First-principles data

We ran WC on a (010) film of Au2Zn2Al (about 14 Å thick (on the ordered crystal's own axes), with Cu for the outermost Au) (remark: doubtful: the cells may differ in a second way, such as a distortion that only some of them made, so their differences needn't come from the stated change) and found that its work function Φ is 4.46 eV. When an orthorhombic InGa₂Sb₃(110) slab (space group Cmc2₁, no. 36) (8.6 Å thick film) is calculated with r2SCAN, the ionization potential (IP) is 4.92 eV. When a monoclinic VMoO₅(010) slab (space group Cm, no. 8) (3.7 Å thick film) is calculated with PBEsol, the γ_surf is 0.25 J/m². We ran MS-B86bl on neutral interstitial gallium (Gaᵢ) in trigonal Hf₁₀Ga₆C (space group P-31m, no. 162) (34-atom cell, μi = μi(pure element)) (remark: doubtful: it includes the strain energy of another functional's geometry) and found that its E_f is 0.47 eV. When a neutral vacancy on the strontium sublattice (VSr) (site 1 of 2) in tetragonal Sr₈AuAs₅ (space group I-4, no. 82) (28-atom cell, μi = μi(pure element)) is calculated with HSE06 (remark: doubtful: it includes the strain energy of another functional's geometry), the E_f is 4.05 eV. We ran r²SCAN+SOC on a tetragonal HfTiGe(001) slab (space group I4/mmm, no. 139) (7.4 Å thick film) and found that its N(E) within ~0.2 eV of EF is 1.022 states/eV per atom. When a neutral antimony antisite on the bismuth site (SbBi) (site 1 of 3) in monoclinic Bi₅Sb₇ (space group Cm, no. 8) (supercell of 36 atoms) is calculated with optB86b-vdW, the theoretical occupied-unoccupied gap is 0.000 eV. We ran r²SCAN+rVV10 on Ag substituting for Pd (13-fold site) in Pd2Bi (space group P-62m) (1 in 18) and found that its N(E) within ~0.4 eV of EF is 0.477 states/eV per atom.